Simulation summary

ωB97M-V/SMD//B3LYP-D4 with 12 explicit outer waters predicts that aqueous [Cr(HPO4)(H2O)5]⁺ (octahedral, quartet, ligand bound by 1 phosphoryl O, protonated at phosphoryl O; ligand, in any protonation state: phosphate) has a total IAO charge on the outer water molecules of 0.50 e.
ωB97M-V/SMD//B3LYP-D4 with 12 explicit outer waters predicts that [Ge(H2PO4)2(OH)2(H2O)]⁰(aq) (trigonal bipyramidal, singlet, ligand bound by 2 phosphoryl O, protonated at phosphoryl O ×4; ligand, in any protonation state: phosphate) (remark: a species may have a lower form) has a total IAO charge on the outer water molecules of 0.40 e.
ωB97M-V/SMD//B3LYP-D4 with 12 explicit outer waters predicts that the [Zn(C6H4O2)2(H2O)]²⁻ dianion in the aqueous phase (trigonal bipyramidal, singlet, ligand bound by 4 phenolic O; ligand, in any protonation state: catecholate) has a total IAO charge on the outer water molecules of -0.62 e.
ωB97M-V/SMD//B3LYP-D4 with 12 explicit outer waters gives [SiF4(H2O)2]⁰(aq) (octahedral, spin multiplicity 1) a total IAO charge on the outer water molecules of 0.32 e.
ωB97M-V/SMD//B3LYP-D4 with 12 explicit outer waters gives aqueous [Ag(C2H8N2)(H2O)2]⁺ (roughly tetrahedral, singlet, ligand bound by 2 amine N; ligand, in any protonation state: ethylenediamine) a total IAO charge on the outer water molecules of 0.22 e.
ωB97M-V/SMD//B3LYP-D4 with 12 explicit outer waters gives [HfF(OH)4(H2O)2]⁻(aq) (capped trigonal prismatic, singlet) a total IAO charge on the outer water molecules of -0.52 e.
ωB97M-V/SMD//B3LYP-D4 with 12 explicit outer waters predicts that [Cu(C4H2O4)(H2O)3]⁰(aq) (square pyramidal, doublet, ligand bound by 2 carboxyl O; ligand, in any protonation state: maleate) has a total IAO charge on the outer water molecules of 0.05 e.
ωB97M-V/SMD//B3LYP-D4 with 12 explicit outer waters predicts that aqueous [Al(SO4)(H2O)5]⁺ (octahedral, singlet, ligand bound by 1 sulfuryl O; ligand, in any protonation state: sulfate) has a total IAO charge on the outer water molecules of 0.61 e.
ωB97M-V/SMD//B3LYP-D4 with 12 explicit outer waters gives [Hf(C2H4NO2)(OH)4]⁻(aq) (octahedral, singlet, ligand bound by 1 amine N and 1 carboxyl O; ligand, in any protonation state: glycinate) a total IAO charge on the outer water molecules of -0.44 e.
ωB97M-V/SMD//B3LYP-D4 with 12 explicit outer waters gives [Ru(C3H3NS)(H2O)5]³⁺(aq) (octahedral, doublet, ligand bound by 1 ring N; ligand, in any protonation state: thiazole) a total IAO charge on the outer water molecules of 0.93 e.
ωB97M-V/SMD//B3LYP-D4 with 12 explicit outer waters predicts that the [Ru(NH3)(H2O)5]⁴⁺ ion in water (octahedrally coordinated, triplet spin state) has a total IAO charge on the outer water molecules of 1.26 e.
ωB97M-V/SMD//B3LYP-D4 with 12 explicit outer waters predicts that aqueous [Ga(H2PO4)(H2O)5]²⁺ (octahedral, singlet, ligand bound by 1 phosphoryl O, protonated at phosphoryl O ×2; ligand, in any protonation state: phosphate) has a total IAO charge on the outer water molecules of 0.84 e.
ωB97M-V/SMD//B3LYP-D4 with 12 explicit outer waters predicts that [VCl2(H2O)4]⁰(aq) (octahedral, S = 3/2) has a total IAO charge on the outer water molecules of 0.15 e.
ωB97M-V/SMD//B3LYP-D4 with 12 explicit outer waters predicts that [Sc(HPO4)(H2O)5]⁺(aq) (pentagonal bipyramidal, singlet, ligand bound by 2 phosphoryl O, protonated at phosphoryl O; ligand, in any protonation state: phosphate) has a total IAO charge on the outer water molecules of 0.48 e.
ωB97M-V/SMD//B3LYP-D4 with 12 explicit outer waters gives aqueous [Ti(NH2O)(OH)3(H2O)] (roughly octahedral, singlet, ligand bound by 1 O on N and 1 amine N; ligand, in any protonation state: hydroxylamine) a total IAO charge on the outer water molecules of 0.05 e.
ωB97M-V/SMD//B3LYP-D4 with 12 explicit outer waters gives aqueous [WO2(HPO4)(OH)(H2O)2]⁻ (octahedral, singlet, ligand bound by 1 phosphoryl O, protonated at phosphoryl O; ligand, in any protonation state: phosphate) a total IAO charge on the outer water molecules of -0.05 e.
ωB97M-V/SMD//B3LYP-D4 with 12 explicit outer waters predicts that aqueous [AlF6]³⁻ (octahedral, singlet) has a total IAO charge on the outer water molecules of -0.70 e.
ωB97M-V/SMD//B3LYP-D4 with 12 explicit outer waters gives aqueous [Ge(C6H6O7)(OH)2(H2O)2] (octahedral, singlet, ligand bound by 1 alcohol O and 1 carboxyl O, protonated at carboxyl O ×2; ligand, in any protonation state: citrate) a total IAO charge on the outer water molecules of 0.22 e.
ωB97M-V/SMD//B3LYP-D4 with 12 explicit outer waters gives aqueous [Mg(HO2)(OH)(H2O)4] (octahedral, singlet, ligand bound by 1 O, protonated at O; ligand, in any protonation state: peroxide) a total IAO charge on the outer water molecules of -0.08 e.
ωB97M-V/SMD//B3LYP-D4 with 12 explicit outer waters predicts that the [WO2(C4H3O6)(OH)(H2O)]²⁻ dianion in the aqueous phase (octahedral, singlet, ligand bound by 1 alcohol O and 1 carboxyl O, protonated at alcohol O; ligand, in any protonation state: L-tartrate) has a total IAO charge on the outer water molecules of -0.45 e.
ωB97M-V/SMD//B3LYP-D4 with 12 explicit outer waters predicts that [Fe(C3H4N2)(H2O)5]³⁺(aq) (octahedral, sextet, ligand bound by 1 ring N, protonated at ring N; ligand, in any protonation state: pyrazole) has a total IAO charge on the outer water molecules of 0.84 e.
ωB97M-V/SMD//B3LYP-D4 with 12 explicit outer waters gives aqueous [Fe(CH4N2S)(H2O)5]³⁺ (octahedral, sextet, ligand bound by 1 S; ligand, in any protonation state: thiourea) a total IAO charge on the outer water molecules of 0.90 e.
ωB97M-V/SMD//B3LYP-D4 with 12 explicit outer waters predicts that aqueous [Mn(C5H7O2)(H2O)4]⁺ (octahedral, sextet, ligand bound by 2 carbonyl O; ligand, in any protonation state: acetylacetonate) has a total IAO charge on the outer water molecules of 0.23 e.
ωB97M-V/SMD//B3LYP-D4 with 12 explicit outer waters predicts that [Au(C2H4NO2)(H2O)]⁰(aq) (linear, singlet, ligand bound by 1 amine N; ligand, in any protonation state: glycinate) has a total IAO charge on the outer water molecules of -0.04 e.